Calculated properties

Ge10SnSi3C2 in Cm
functional: GFN1-xTB (tight binding)
remark: doubtful: it includes the strain energy of another functional's geometry
E_mix (ref. Ge5Si2C and Ge5Sn2C, both Cmm2): -10.88 meV/atom